Computed values

orthorhombic Al$_{2}$In$_{3}$P$_{3}$As$_{2}$ (space group Imm2) ((001) plane strained biaxially by +1%) was studied in GGA-PBEsol, where its lowest optical phonon at the zone centre (negative if imaginary) equals 46.10 cm⁻¹.
orthorhombic InAl$_{3}$PAsSb$_{2}$ (space group Amm2) (lattice fixed to that of Al$_{3}$GaPAsSb$_{2}$) was studied in PET-OMAD-S (machine-learned potential), where its lowest optical phonon at the zone centre (negative if imaginary) equals 40.56 cm⁻¹.